Relaxed structures from a DFT study of Ge on Hf's site near the interface of monoclinic HfO2(001) on amorphous SiO2

They can include metastable forms and reference structures, such as a clean host or a free molecule. Learned potentials proposed many of the starting structures, and made any amorphous part.

A periodic cell (GeHf49O178Si39, charge -2), relaxed in r2SCAN:
267
Lattice="11.4649 0 0 0.1224 11.5557 0 0 0 26.6217" pbc="T T T"
O 0.461 4.064 0.021
O 3.372 11.331 0.013
O 10.401 1.828 0.084
O 1.078 6.709 0.093
O 7.809 8.825 0.073
O 6.121 3.85 0.207
O 2.727 2.322 0.499
O 9.551 5.329 0.546
O 7.325 0.232 0.699
O 0.559 9.453 0.711
Hf 5.547 11.309 0.689
O 6.169 6.352 0.774
Hf 10.191 9.04 0.968
Ge 4.256 6.537 1.075
Hf 0.712 2.235 1.209
Hf 7.576 4.617 1.183
Hf 9.011 0.824 1.405
Hf 4.678 3.087 1.365
Hf 2.301 10.018 1.438
Hf 0.192 5.644 1.551
O 3.713 4.868 1.71
Hf 6.97 7.944 1.706
O 1.192 0.372 1.799
O 8.24 2.76 1.808
O 5.77 9.548 1.767
O 10.642 7.341 2.039
O 5.491 1.48 2.381
O 10.062 10.75 2.427
O 0.941 3.778 2.51
O 3.975 11.045 2.647
O 10.766 1.798 2.73
O 7.849 6.141 2.663
O 3.163 8.546 2.684
O 8.621 8.662 2.749
O 6.238 4.093 2.795
O 1.628 6.263 2.891
O 3.51 2.846 3.229
O 8.111 0.609 3.323
O 10.394 5.136 3.28
O 1.157 9.777 3.334
O 5.807 7.53 3.413
Hf 0.206 0.017 3.622
Hf 7.14 2.362 3.642
Hf 2.619 4.641 3.675
Hf 9.522 6.949 3.735
Hf 4.78 9.339 3.653
Hf 3.98 1.046 3.993
Hf 10.867 3.377 4.128
Hf 1.775 7.971 4.115
Hf 8.667 10.325 4.079
Hf 6.339 5.701 4.193
O 1.944 0.79 4.417
O 6.645 10.04 4.407
O 8.856 3.084 4.514
O 4.323 5.388 4.493
O 11.236 7.579 4.608
O 5.861 1.331 5.033
O 1.317 3.652 5.094
O 10.53 10.564 5.072
O 8.242 5.935 5.214
O 3.668 8.235 5.188
O 11.148 1.478 5.341
O 4.345 10.725 5.303
O 6.598 3.797 5.381
O 2.07 6.082 5.45
O 8.942 8.401 5.4
O 3.596 2.059 5.915
O 8.267 11.306 5.936
O 10.511 4.375 5.997
O 1.374 8.986 5.954
O 5.964 6.63 6.059
Hf 6.27 10.97 6.233
Hf 1.599 1.742 6.255
Hf 8.494 4.068 6.342
Hf 10.858 8.635 6.334
Hf 3.932 6.371 6.362
Hf 9.908 0.42 6.688
Hf 5.318 2.749 6.692
Hf 3.12 9.657 6.722
Hf 0.784 5.073 6.774
Hf 7.718 7.356 6.798
O 2.143 11.455 7.049
O 8.97 2.235 7.134
O 6.713 9.137 7.099
O 4.38 4.543 7.154
O 11.315 6.863 7.257
O 6.216 1.055 7.653
O 1.66 3.367 7.716
O 10.886 10.293 7.662
O 8.589 5.659 7.825
O 4.011 7.967 7.788
O 4.783 10.537 7.916
O 0.103 1.303 7.954
O 7.024 3.64 7.999
O 2.454 5.931 8.063
O 9.357 8.205 8.055
O 8.831 0.089 8.53
O 4.287 2.434 8.547
O 2.02 9.309 8.524
O 11.165 4.716 8.654
O 6.664 7.041 8.706
Hf 7.915 1.878 8.884
Hf 5.673 8.82 8.919
Hf 1.095 11.12 8.86
Hf 3.33 4.213 8.961
Hf 10.244 6.521 9.068
Hf 4.72 0.602 9.262
Hf 9.393 9.847 9.345
Hf 0.172 2.897 9.357
Hf 7.112 5.21 9.432
Hf 2.506 7.565 9.441
O 2.72 0.251 9.672
O 7.405 9.537 9.731
O 9.642 2.448 9.876
O 5.102 4.894 9.874
O 0.541 7.115 9.935
O 11.268 10.124 10.215
O 6.6 0.835 10.253
O 2.03 3.17 10.307
O 4.431 7.735 10.41
O 0.468 0.99 10.547
O 7.337 3.296 10.539
O 8.963 5.399 10.452
O 5.143 10.232 10.508
O 2.832 5.595 10.651
O 9.699 7.918 10.75
O 4.33 1.62 11.074
O 2.114 8.854 11.123
O 8.976 10.958 11.149
O 11.263 3.867 11.277
Hf 2.328 1.202 11.51
O 6.714 6.12 11.545
Hf 9.225 3.63 11.588
Hf 4.713 5.926 11.625
Hf 7.07 10.447 11.594
Hf 0.127 8.259 11.708
Hf 6.141 2.192 11.782
Hf 10.762 11.532 11.825
Hf 3.858 9.466 11.892
Hf 1.565 4.583 12.024
Hf 8.433 7.017 12.351
O 7.549 8.751 12.379
O 3.046 11.151 12.373
O 5.015 3.842 12.509
O 1.471 6.89 12.583
O 11.02 9.842 12.729
O 9.648 1.642 12.814
O 2.539 2.88 12.841
O 7.209 0.662 12.885
O 4.01 7.736 13.032
O 7.613 3.069 13.052
O 9.379 4.912 13.121
O 5.473 10.482 13.094
O 0.703 0.662 13.151
O 10.498 7.064 13.183
O 3.302 5.4 13.287
Si 3.995 3.074 13.537
O 4.777 1.573 13.615
Si 8.251 1.7 13.644
Si 2.724 6.89 13.598
O 0.511 4.785 13.677
Si 10.614 5.578 13.944
Si 5.032 0.026 14.235
O 1.606 9.821 14.278
O 8.09 6.911 14.353
Si 0.836 11.289 14.458
O 3.839 3.46 15.059
O 2.298 7.399 15.088
O 3.937 11.005 15.096
O 10.794 11.036 15.063
O 8.193 1.676 15.275
O 6.133 0.23 15.395
Si 1.603 8.793 15.543
O 8.951 9.12 15.546
O 10.437 5.393 15.556
O 1.53 0.414 15.713
Si 8.229 7.66 15.747
O 11.514 8.642 15.95
Si 10.344 9.781 15.994
Si 6.878 1.382 16.227
Si 2.902 11.117 16.312
O 5.979 2.737 16.424
O 6.762 7.851 16.386
Si 4.577 3.573 16.472
O 4.731 5.163 16.713
O 2.425 9.6 16.704
O 9.024 6.903 16.98
Si 10.256 5.865 17.084
O 3.529 2.979 17.542
O 10.222 10.343 17.491
O 3.423 0.324 17.575
O 0.137 6.6 17.606
O 4.566 7.711 17.631
O 7.19 0.786 17.701
Si 6.083 8.308 17.759
Si 4.186 6.147 17.885
O 6.323 9.895 17.858
O 2.609 6.001 18.114
O 10.021 4.69 18.227
Si 3.091 1.688 18.394
O 1.517 1.697 18.73
Si 7.027 11.079 18.708
Si 1.202 6.382 18.793
Si 10.064 10.587 19.064
O 4.987 5.628 19.187
O 6.655 7.671 19.151
O 8.466 10.692 19.367
O 10.745 0.372 19.459
O 4.002 1.732 19.711
Si 10.71 4.383 19.7
O 0.657 5.184 19.734
O 1.354 7.723 19.66
Si 0.393 1.461 19.881
O 10.749 9.37 19.886
O 5.942 11.367 19.867
O 11.027 2.834 20
Si 6.138 6.399 20.01
O 7.374 5.414 20.279
Si 0.72 8.927 20.512
O 1.807 10.141 20.459
Si 4.83 0.772 20.707
O 9.78 4.861 20.937
O 1.182 0.996 21.239
O 5.424 6.797 21.418
O 5.862 1.674 21.546
Si 8.3 5.009 21.549
Si 2.198 11.224 21.622
O 3.804 11.534 21.559
O 5.221 4.171 21.888
O 0.503 8.505 22.052
O 7.734 3.587 22.153
Si 6.227 2.999 22.379
Si 4.99 5.661 22.494
O 8.213 6.212 22.642
O 3.469 5.717 22.966
O 1.758 10.561 23.044
Si 0.822 9.253 23.467
O 5.924 5.816 23.8
O 5.964 2.561 23.914
Si 7.323 6.599 23.974
O 10.904 9.743 24.117
O 7.002 8.151 24.226
O 10.121 0.631 24.296
O 1.605 4.652 24.306
O 11.123 2.974 24.392
O 1.53 8.204 24.445
O 8.316 10.3 24.435
O 3.397 1.573 24.529
Si 3.102 5.181 24.462
O 10.632 5.509 24.751
Si 9.818 10.701 24.829
Si 4.715 2.497 24.925
O 4.074 4.002 25.003
Si 0.228 4.345 25.054
Si 11.015 1.597 25.199
O 8.097 5.972 25.24
Si 7.225 9.406 25.273
O 3.246 6.457 25.436
O 5.909 10.258 25.627
O 1.062 1.104 25.666
Si 9.614 6.226 25.794
Si 2.104 7.62 25.862
Si 2.708 1.128 25.952
O 10.003 7.745 26.011
O 5.06 1.715 26.317
O 9.872 10.791 26.439
O 2.939 8.741 26.613

A periodic cell (GeHf49O178Si39, charge -1, net moment 1 μB), relaxed in r2SCAN:
267
Lattice="11.4649 0 0 0.1224 11.5557 0 0 0 26.6217" pbc="T T T"
O 0.484 4.033 0.001
O 1.01 6.68 0.04
O 3.418 11.327 0.039
O 10.443 1.794 0.098
O 2.997 8.561 0.062
O 7.815 8.816 0.06
O 6.178 4.175 0.315
O 2.758 2.318 0.526
O 9.606 5.289 0.492
O 7.404 0.273 0.617
O 0.617 9.396 0.729
Hf 5.635 11.398 0.685
O 5.429 7.014 0.759
Hf 10.211 8.995 0.955
Hf 0.75 2.213 1.212
Ge 3.746 6.86 1.229
Hf 7.786 4.473 1.265
Hf 9.092 0.741 1.402
Hf 4.737 3.234 1.416
Hf 2.338 10.016 1.446
Hf 0.166 5.591 1.526
Hf 6.862 7.994 1.649
O 1.207 0.323 1.784
O 8.304 2.658 1.828
O 3.713 5.005 1.85
O 5.863 9.72 1.872
O 10.629 7.297 2.012
O 5.465 1.469 2.356
O 10.126 10.685 2.433
O 0.925 3.764 2.513
O 7.74 6.155 2.466
O 3.318 8.286 2.571
O 10.802 1.74 2.74
O 8.617 8.642 2.743
O 3.879 10.963 2.749
O 6.302 4.012 2.843
O 1.571 6.244 2.896
O 3.532 2.87 3.22
O 10.285 5.07 3.194
O 8.107 0.524 3.284
O 1.335 9.744 3.338
O 5.873 7.571 3.483
Hf 0.354 11.538 3.637
Hf 7.143 2.273 3.688
Hf 2.605 4.637 3.7
Hf 9.488 6.939 3.695
Hf 4.836 9.358 3.729
Hf 3.963 1.046 3.993
Hf 10.853 3.351 4.127
Hf 1.757 7.917 4.141
Hf 8.679 10.271 4.088
Hf 6.302 5.698 4.167
O 1.94 0.802 4.405
O 8.852 3.011 4.52
O 4.315 5.377 4.52
O 6.652 10.015 4.46
O 11.209 7.559 4.574
O 5.854 1.298 5.031
O 1.292 3.632 5.097
O 8.207 5.913 5.12
O 10.555 10.528 5.056
O 3.646 8.244 5.165
O 11.149 1.45 5.338
O 4.364 10.721 5.346
O 6.596 3.765 5.4
O 2.063 6.069 5.448
O 8.936 8.373 5.393
O 3.591 2.05 5.9
O 8.28 11.292 5.929
O 10.49 4.386 5.952
O 1.359 8.933 5.959
O 5.955 6.595 6.062
Hf 1.59 1.733 6.271
Hf 8.475 4.046 6.34
Hf 10.84 8.612 6.345
Hf 6.278 10.955 6.281
Hf 3.927 6.351 6.388
Hf 9.906 0.407 6.697
Hf 5.309 2.739 6.707
Hf 3.107 9.644 6.733
Hf 0.763 5.051 6.781
Hf 7.699 7.338 6.786
O 2.127 11.435 7.034
O 8.975 2.23 7.14
O 6.714 9.118 7.111
O 4.373 4.53 7.163
O 11.305 6.842 7.245
O 6.212 1.045 7.658
O 1.651 3.351 7.713
O 10.878 10.272 7.655
O 8.573 5.648 7.78
O 4.005 7.954 7.781
O 4.78 10.517 7.934
O 0.099 1.287 7.954
O 7.019 3.622 8.006
O 9.35 8.188 8.049
O 2.445 5.913 8.064
O 8.824 0.075 8.527
O 4.273 2.42 8.545
O 2.014 9.297 8.524
O 11.143 4.695 8.631
O 6.661 7.026 8.7
Hf 7.913 1.867 8.899
Hf 5.668 8.803 8.94
Hf 1.087 11.106 8.87
Hf 3.321 4.201 8.979
Hf 10.231 6.506 9.07
Hf 4.709 0.59 9.278
Hf 0.161 2.883 9.368
Hf 7.099 5.196 9.433
Hf 9.383 9.83 9.354
Hf 2.497 7.551 9.454
O 2.709 0.245 9.667
O 7.396 9.527 9.735
O 9.637 2.429 9.88
O 5.094 4.88 9.879
O 0.53 7.096 9.93
O 11.261 10.115 10.211
O 6.593 0.827 10.258
O 2.019 3.163 10.307
O 8.958 5.378 10.42
O 4.427 7.724 10.407
O 0.46 0.979 10.547
O 7.332 3.285 10.543
O 5.138 10.222 10.518
O 2.828 5.588 10.657
O 9.69 7.906 10.745
O 4.32 1.614 11.074
O 2.11 8.835 11.123
O 8.971 10.946 11.148
O 11.254 3.865 11.269
Hf 2.317 1.196 11.519
O 6.711 6.108 11.541
Hf 9.216 3.619 11.592
Hf 4.708 5.912 11.641
Hf 7.063 10.445 11.604
Hf 0.119 8.243 11.714
Hf 6.133 2.184 11.794
Hf 10.756 11.522 11.833
Hf 3.855 9.455 11.903
Hf 1.554 4.579 12.038
Hf 8.421 7.015 12.365
O 7.533 8.746 12.381
O 3.037 11.139 12.363
O 5.008 3.839 12.512
O 1.465 6.875 12.589
O 11.016 9.828 12.724
O 9.644 1.641 12.807
O 2.534 2.875 12.842
O 7.209 0.656 12.887
O 4.008 7.713 13.026
O 0.706 0.662 13.144
O 7.609 3.062 13.055
O 9.36 4.919 13.106
O 5.466 10.483 13.1
O 10.492 7.059 13.181
O 3.29 5.387 13.3
Si 3.988 3.071 13.545
O 4.776 1.571 13.609
Si 8.252 1.695 13.649
Si 2.717 6.881 13.608
O 0.486 4.771 13.677
Si 10.594 5.573 13.947
Si 5.035 0.028 14.245
O 1.609 9.834 14.28
O 8.096 6.921 14.36
Si 0.846 11.304 14.465
O 3.83 3.445 15.068
O 2.296 7.412 15.089
O 3.936 11.012 15.101
O 10.798 11.055 15.052
O 8.204 1.672 15.277
O 6.137 0.242 15.399
Si 1.604 8.809 15.548
O 8.954 9.145 15.525
O 10.409 5.384 15.553
O 1.538 0.432 15.716
Si 8.242 7.684 15.749
O 11.514 8.663 15.952
Si 10.344 9.803 15.989
Si 6.884 1.394 16.23
Si 2.907 11.133 16.322
O 5.996 2.757 16.407
O 6.777 7.868 16.389
Si 4.593 3.588 16.468
O 4.738 5.183 16.681
O 2.425 9.616 16.709
O 9.059 6.947 16.978
Si 10.269 5.882 17.081
O 10.214 10.366 17.483
O 3.434 0.346 17.577
O 3.565 3.004 17.56
O 0.182 6.584 17.563
O 4.585 7.724 17.635
O 7.189 0.807 17.707
Si 6.1 8.326 17.763
Si 4.216 6.156 17.874
O 6.337 9.913 17.86
O 2.644 6.003 18.13
O 10.02 4.732 18.243
Si 3.11 1.712 18.401
O 1.532 1.731 18.72
Si 7.035 11.098 18.714
Si 1.226 6.396 18.774
Si 10.071 10.617 19.058
O 5.045 5.621 19.154
O 6.681 7.69 19.152
O 10.758 0.403 19.44
O 8.476 10.722 19.374
O 1.364 7.757 19.613
O 4.013 1.745 19.725
Si 10.723 4.419 19.706
O 0.668 5.221 19.736
Si 0.401 1.496 19.862
O 10.761 9.403 19.883
O 5.947 11.377 19.874
O 11.036 2.867 19.989
Si 6.168 6.41 19.997
O 7.409 5.439 20.294
O 1.821 10.17 20.444
Si 0.739 8.952 20.482
Si 4.841 0.782 20.717
O 9.811 4.89 20.961
O 1.19 1.032 21.222
O 5.427 6.8 21.397
O 5.878 1.667 21.573
Si 8.326 5.022 21.562
Si 2.199 11.259 21.602
O 3.807 11.554 21.573
O 5.262 4.171 21.865
O 0.546 8.509 22.026
O 7.768 3.591 22.153
Si 6.261 3.004 22.374
Si 4.999 5.657 22.463
O 8.223 6.211 22.675
O 3.466 5.665 22.908
O 1.725 10.614 23.027
Si 0.805 9.297 23.425
O 5.906 5.833 23.789
O 5.998 2.606 23.925
Si 7.303 6.613 23.977
O 10.857 9.726 24.053
O 6.984 8.17 24.217
O 10.139 0.614 24.311
O 1.601 4.592 24.261
O 11.107 2.949 24.393
Si 3.088 5.159 24.406
O 1.522 8.321 24.472
O 8.301 10.324 24.451
O 3.486 1.546 24.587
O 10.629 5.485 24.716
Si 9.815 10.686 24.817
Si 4.756 2.54 24.941
O 4.075 4.02 25.012
Si 0.23 4.321 25.029
Si 11.042 1.575 25.201
O 8.071 6.02 25.275
O 3.167 6.458 25.335
Si 7.213 9.414 25.267
O 1.102 1.101 25.663
O 5.914 10.283 25.652
Si 9.62 6.221 25.753
Si 2.048 7.577 25.806
Si 2.739 1.128 25.979
O 10.017 7.737 25.986
O 5.175 1.889 26.378
O 9.922 10.746 26.434

A periodic cell (GeHf49O178Si39), relaxed in r2SCAN:
267
Lattice="11.4649 0 0 0.1224 11.5557 0 0 0 26.6217" pbc="T T T"
O 10.479 1.825 0.044
O 0.536 4.037 0.012
O 1.037 6.658 0.058
O 3.489 11.31 0.107
O 5.814 4.449 0.228
O 2.938 8.643 0.162
O 7.943 8.927 0.163
Ge 4.577 5.808 0.353
O 2.777 2.268 0.487
O 5.688 7.087 0.505
O 0.596 9.227 0.472
O 7.418 0.28 0.579
O 9.624 5.239 0.578
Hf 5.655 11.348 0.652
Hf 10.05 9 0.947
Hf 7.681 4.562 1.126
Hf 0.745 2.217 1.204
Hf 9.096 0.793 1.347
Hf 4.623 3.042 1.451
Hf 0.202 5.609 1.545
O 3.706 4.95 1.63
Hf 2.403 10.008 1.553
O 8.212 2.755 1.659
Hf 6.861 8.051 1.726
O 1.171 0.316 1.752
O 5.834 9.741 1.886
O 10.625 7.336 1.984
O 5.446 1.412 2.373
O 7.725 6.117 2.418
O 10.07 10.701 2.365
O 0.939 3.757 2.514
O 10.763 1.769 2.695
O 6.246 4.011 2.728
O 3.21 8.499 2.748
O 8.614 8.644 2.739
O 3.849 10.998 2.777
O 1.594 6.251 2.903
O 8.12 0.597 3.241
O 3.485 2.865 3.18
O 10.347 5.119 3.237
O 1.11 9.724 3.235
O 5.848 7.56 3.442
Hf 0.315 11.553 3.61
Hf 7.124 2.316 3.657
Hf 2.562 4.672 3.726
Hf 9.526 6.95 3.711
Hf 4.776 9.351 3.751
Hf 3.941 1.038 4.039
Hf 10.849 3.368 4.125
Hf 1.776 7.957 4.131
Hf 8.649 10.325 4.079
Hf 6.291 5.679 4.153
O 1.909 0.787 4.404
O 6.649 10.03 4.447
O 8.834 3.062 4.454
O 4.306 5.369 4.469
O 11.21 7.566 4.576
O 5.85 1.338 5.014
O 10.521 10.574 5.031
O 1.301 3.666 5.088
O 8.205 5.934 5.087
O 3.67 8.241 5.232
O 11.133 1.492 5.324
O 6.582 3.792 5.344
O 4.353 10.747 5.348
O 2.07 6.085 5.438
O 8.939 8.4 5.383
O 3.571 2.071 5.888
O 1.355 9.008 5.911
O 8.263 11.331 5.901
O 10.485 4.381 5.953
O 5.953 6.597 6.027
Hf 1.568 1.739 6.279
Hf 8.469 4.068 6.322
Hf 10.84 8.632 6.338
Hf 6.275 10.96 6.281
Hf 3.926 6.369 6.391
Hf 9.895 0.429 6.689
Hf 5.303 2.754 6.701
Hf 0.758 5.073 6.79
Hf 7.696 7.355 6.772
Hf 3.1 9.655 6.763
O 2.137 11.462 7.046
O 8.95 2.245 7.105
O 4.37 4.538 7.144
O 6.708 9.13 7.099
O 11.313 6.87 7.237
O 6.196 1.053 7.64
O 10.871 10.292 7.635
O 1.639 3.357 7.704
O 8.569 5.658 7.749
O 3.996 7.952 7.803
O 0.084 1.298 7.943
O 4.776 10.518 7.934
O 7.004 3.635 7.972
O 9.344 8.2 8.038
O 2.438 5.917 8.052
O 8.808 0.086 8.503
O 4.265 2.429 8.529
O 1.99 9.3 8.512
O 11.145 4.715 8.622
O 6.658 7.034 8.675
Hf 7.901 1.88 8.886
Hf 5.663 8.809 8.947
Hf 1.077 11.122 8.874
Hf 3.318 4.211 8.975
Hf 10.225 6.525 9.072
Hf 4.696 0.599 9.278
Hf 9.373 9.845 9.349
Hf 0.155 2.9 9.368
Hf 7.095 5.208 9.422
Hf 2.492 7.555 9.466
O 2.699 0.248 9.671
O 7.391 9.53 9.731
O 9.627 2.446 9.854
O 5.091 4.893 9.861
O 0.523 7.103 9.928
O 6.585 0.841 10.239
O 11.252 10.13 10.2
O 2.019 3.176 10.301
O 8.957 5.378 10.389
O 4.431 7.735 10.409
O 0.453 0.996 10.544
O 7.322 3.295 10.522
O 5.132 10.232 10.515
O 2.828 5.602 10.643
O 9.685 7.913 10.741
O 4.312 1.619 11.069
O 2.107 8.844 11.116
O 8.963 10.963 11.131
O 11.248 3.87 11.258
Hf 2.31 1.207 11.529
O 6.716 6.119 11.527
Hf 9.209 3.631 11.581
Hf 4.711 5.92 11.635
Hf 7.057 10.458 11.603
Hf 0.11 8.248 11.719
Hf 6.127 2.195 11.785
Hf 10.748 11.535 11.831
Hf 3.853 9.466 11.908
Hf 1.552 4.589 12.036
Hf 8.413 7.032 12.386
O 7.53 8.764 12.385
O 3.027 11.146 12.361
O 5.006 3.849 12.49
O 1.463 6.876 12.577
O 10.995 9.835 12.714
O 9.638 1.656 12.79
O 2.537 2.886 12.849
O 7.205 0.669 12.873
O 7.605 3.075 13.038
O 4.007 7.715 13.017
O 0.692 0.654 13.149
O 9.354 4.934 13.092
O 5.46 10.501 13.088
O 10.488 7.068 13.187
O 3.289 5.39 13.278
Si 3.995 3.096 13.547
O 4.773 1.588 13.613
Si 8.247 1.707 13.639
Si 2.716 6.882 13.598
O 0.478 4.776 13.665
Si 10.587 5.577 13.949
Si 5.032 0.038 14.244
O 1.597 9.816 14.269
O 8.094 6.932 14.374
Si 0.835 11.288 14.469
O 3.888 3.518 15.06
O 2.295 7.394 15.08
O 3.935 11.011 15.092
O 10.795 11.032 15.071
O 8.203 1.679 15.263
O 6.143 0.236 15.39
Si 1.599 8.789 15.54
O 10.404 5.371 15.553
O 8.948 9.14 15.567
O 1.536 0.413 15.713
Si 8.245 7.674 15.78
O 11.511 8.631 15.944
Si 10.352 9.781 16.015
Si 6.896 1.379 16.23
Si 2.905 11.112 16.315
O 5.999 2.73 16.433
O 6.782 7.836 16.43
Si 4.607 3.578 16.491
O 2.429 9.592 16.694
O 4.793 5.151 16.794
O 9.074 6.929 16.994
Si 10.28 5.86 17.089
O 3.531 2.965 17.519
O 10.264 10.316 17.523
O 3.424 0.311 17.58
O 0.205 6.546 17.562
O 7.224 0.78 17.696
O 4.594 7.706 17.686
Si 6.105 8.317 17.796
O 6.333 9.905 17.867
Si 4.237 6.14 17.955
O 2.662 5.972 18.171
O 10.025 4.716 18.259
Si 3.087 1.686 18.382
O 1.514 1.7 18.717
Si 7.05 11.085 18.714
Si 1.234 6.369 18.789
Si 10.083 10.58 19.092
O 6.695 7.711 19.199
O 5.039 5.66 19.277
O 8.482 10.686 19.379
O 10.752 0.375 19.475
O 1.359 7.734 19.625
O 3.995 1.737 19.702
Si 10.731 4.396 19.72
O 0.674 5.197 19.753
Si 0.398 1.47 19.875
O 5.966 11.391 19.872
O 11.035 2.843 20.006
O 10.762 9.38 19.953
Si 6.194 6.45 20.075
O 7.439 5.485 20.376
Si 0.753 8.919 20.516
O 1.829 10.142 20.463
Si 4.832 0.783 20.691
O 9.833 4.867 20.991
O 1.2 1.012 21.232
O 5.84 1.706 21.541
O 5.511 6.846 21.507
Si 8.361 4.998 21.61
Si 2.211 11.24 21.608
O 3.818 11.546 21.565
O 5.259 4.209 21.978
O 0.612 8.462 22.068
O 7.774 3.562 22.154
Si 6.264 2.998 22.379
Si 5.041 5.709 22.554
O 8.29 6.115 22.809
O 3.52 5.83 23.032
O 1.753 10.598 23.044
Si 0.827 9.286 23.45
O 6.067 2.511 23.923
O 5.938 5.823 23.905
O 10.849 9.748 24.002
Si 7.365 6.531 24.089
O 10.158 0.654 24.276
O 1.605 4.816 24.301
O 7.156 8.096 24.349
O 11.303 2.94 24.362
Si 3.147 5.145 24.451
O 8.322 10.355 24.471
O 3.574 1.344 24.607
O 1.458 8.359 24.604
O 4.014 3.823 24.803
O 10.569 5.398 24.755
Si 9.848 10.723 24.786
Si 4.792 2.409 24.89
Si 0.283 4.343 25.046
Si 11.108 1.574 25.161
Si 7.305 9.404 25.316
O 8.04 5.866 25.436
O 1.131 1.011 25.641
O 3.526 6.151 25.651
O 5.955 10.198 25.669
Si 9.626 6.144 25.825
Si 2.748 1.033 25.974
O 9.976 7.676 25.987
Si 1.527 8.13 26.224
O 5.262 1.913 26.383
O 9.989 10.773 26.406
